With DFT-r2SCAN, we obtain for a Zn atom (bonded to 4 O; 3.71 Å from the defect) at interstitial H (charge +1; as a hydroxyl; nearest metals In at 2.6 Å, In at 2.7 Å, In at 2.7 Å, In at 2.8 Å and In at 2.9 Å) in amorphous In-Zn oxide (In:Zn = 1:1) (remark: such values missed their lab check; a learned potential made the glass) a C_Q(⁶⁷Zn) of 15.3 MHz and an EFG asymmetry parameter η of 0.80.

With LAK on r2SCAN geometries, we obtain for a Zn atom (with a share of the trapped electrons; neighbours O at 1.97, 2.03 and 2.09 Å; nearest metal Ga at 2.43 Å; 1.87 Å from the defect) at an O vacancy with one H 2.8 Å away (charge -1; as H on metal; the missing O was bonded to 2 Ga and 1 Zn; the metals nearest to the vacant site are Ga at 1.5 Å, Zn at 1.9 Å, Ga at 2.1 Å, Zn at 3.3 Å and Ga at 3.4 Å) in amorphous ternary oxide containing gallium and zinc in a mole ratio of 1 to 1 (remark: such values missed their lab check; a learned potential made the glass; metals trap two of the electrons) a C_Q(⁶⁷Zn) of -22.2 MHz and an EFG asymmetry parameter η of 0.81.

With LAK on r2SCAN geometries, we obtain for a Zn atom (bonded to 4 O; 3.70 Å from the defect) at an O vacancy with one H 2.8 Å away (charge -1; as H on metal; the missing O was bonded to 3 Ga; the metals nearest to the vacant site are Ga at 1.5 Å, Ga at 1.6 Å, Ga at 2.5 Å, Zn at 3.3 Å and Zn at 3.7 Å) in amorphous Ga-Zn oxide (Ga:Zn = 1:2) (remark: such values missed their lab check; a learned potential made the glass; metals trap two of the electrons, and in HSE06 such forms are almost never as stable as charge +1) a C_Q(⁶⁷Zn) of 12.4 MHz.

Calculations on a Zn atom (neighbours O at 1.92, 1.94 and 1.95 Å; H at 1.71 Å; nearest metal Zn at 2.92 Å; 1.71 Å from the defect) at interstitial H (charge -1; as H on metal; nearest metals Zn at 1.7 Å, Zn at 1.7 Å, Zn at 1.7 Å, Zn at 3.3 Å and Zn at 3.4 Å) in amorphous ternary oxide containing indium and zinc in a mole ratio of 1 to 5 with HSE06 on r2SCAN geometries (remark: such values missed their lab check; a learned potential made the glass; usually not the lowest form at this charge; the sign means little, as η is near 1) yield a C_Q(⁶⁷Zn) of 21.3 MHz and an EFG asymmetry parameter η of 0.95.

With DFT-r2SCAN, we obtain for a Zn atom (neighbours O at 1.91, 2.00, 2.07 and 2.41 Å; H at 1.65 Å; nearest metal Zn at 2.86 Å; 1.65 Å from the defect) at an O vacancy with one H 3.7 Å away (charge -1; as H on metal; the missing O was bonded to 4 Zn; the metals nearest to the vacant site are Zn at 1.3 Å, Zn at 1.7 Å, Zn at 1.7 Å, Zn at 2.8 Å and In at 3.3 Å) in amorphous In-Zn oxide (In:Zn = 1:3) (remark: such values missed their lab check; a learned potential made the glass; it may ionize in a larger cell; metals trap two of the electrons, and in HSE06 such forms are almost never as stable as charge +1; includes a lasting rearrangement of the glass) a C_Q(⁶⁷Zn) of 18.2 MHz and an EFG asymmetry parameter η of 0.57.

Calculations on a Zn atom (bonded to 4 O; 3.51 Å from the defect) at interstitial H (charge -1; as H on metal; nearest metals Ga at 1.6 Å, Ga at 2.0 Å, Ga at 2.9 Å, In at 3.0 Å and Zn at 3.3 Å) in In-Ga-Zn oxide (amorphous, 1:3:6 metal atomic ratio) with HSE06 on r2SCAN geometries (remark: such values missed their lab check; a learned potential made the glass; usually not the lowest form at this charge) yield a C_Q(⁶⁷Zn) of 26.5 MHz.

Calculations on a Zn atom (bonded to 4 O; 3.42 Å from the defect) at an O vacancy (charge 0; the missing O was bonded to 4 Zn; nearest metals Zn at 1.4 Å, Zn at 1.6 Å, Zn at 1.7 Å, Zn at 2.3 Å and Zn at 3.1 Å) in amorphous In-Zn oxide (In:Zn = 1:2) with DFT-r2SCAN (remark: such values missed their lab check; a learned potential made the glass) yield a C_Q(⁶⁷Zn) of -6.1 MHz and an EFG asymmetry parameter η of 0.73.

With DFT-r2SCAN, we obtain for a Zn atom (bonded to 4 O; 3.84 Å from the defect) at an O vacancy (charge 0; the missing O was bonded to 3 Ga and 1 Zn; nearest metals Ga at 1.4 Å, Ga at 1.8 Å, Zn at 2.6 Å, Ga at 2.8 Å and Ga at 3.5 Å) in amorphous ternary oxide containing gallium and zinc in a mole ratio of 5 to 1 (remark: such values missed their lab check; a learned potential made the glass; includes a lasting rearrangement of the glass) a C_Q(⁶⁷Zn) of -11.9 MHz and an EFG asymmetry parameter η of 0.64.

With DFT-r2SCAN, we obtain for a Zn atom (bonded to 4 O; to 5 O without the defect; 2.56 Å from the defect) at an O vacancy holding two H (charge 0; as two H on metals; the missing O was bonded to 2 In and 2 Zn; nearest metals Zn at 1.8 Å, In at 2.2 Å, In at 2.4 Å, Zn at 2.6 Å and Ga at 3.3 Å) in amorphous In-Ga-Zn oxide (In:Ga:Zn = 1:1:2) (remark: such values missed their lab check; a learned potential made the glass) a C_Q(⁶⁷Zn) of 19.8 MHz and an EFG asymmetry parameter η of 0.62.

Calculations on a Zn atom (neighbours O at 1.98, 1.98, 2.03 and 2.05 Å; nearest metal Zn at 3.04 Å; 2.46 Å from the defect) at an O vacancy (charge +2; the missing O was bonded to 3 In and 2 Zn; nearest metals In at 2.3 Å, Zn at 2.5 Å, In at 2.5 Å, Zn at 2.5 Å and In at 2.6 Å) in In-Ga-Zn oxide (amorphous, 4:1:1 metal atomic ratio) with HSE06 on r2SCAN geometries (remark: such values missed their lab check; a learned potential made the glass; includes a lasting rearrangement of the glass) yield a C_Q(⁶⁷Zn) of 17.4 MHz and an EFG asymmetry parameter η of 0.66.

With LAK on r2SCAN geometries, we obtain for a Zn atom (bonded to 3 O and 1 H; to 4 O without the defect; 1.85 Å from the defect) at an O vacancy holding one H (charge +1; as H on metal; the missing O was bonded to 4 Zn; nearest metals Zn at 1.8 Å, Zn at 1.9 Å, Zn at 2.6 Å, Zn at 2.7 Å and Zn at 3.1 Å) in amorphous ternary oxide containing gallium and zinc in a mole ratio of 1 to 5 (remark: such values missed their lab check; a learned potential made the glass) a C_Q(⁶⁷Zn) of -21.2 MHz.

Calculations on a Zn atom (neighbours O at 1.95, 1.98 and 2.02 Å; H at 1.75 Å; nearest metal Zn at 3.11 Å; 1.75 Å from the defect) at interstitial H (charge -1; as H on metal; nearest metals Zn at 1.7 Å, In at 1.9 Å, Zn at 2.9 Å, Zn at 3.4 Å and Ga at 3.5 Å) in In-Ga-Zn oxide (amorphous, 2:1:3 metal atomic ratio) with HSE06 on r2SCAN geometries (remark: such values missed their lab check; a learned potential made the glass; usually not the lowest form at this charge; includes a lasting rearrangement of the glass) yield a C_Q(⁶⁷Zn) of 14.5 MHz and an EFG asymmetry parameter η of 0.76.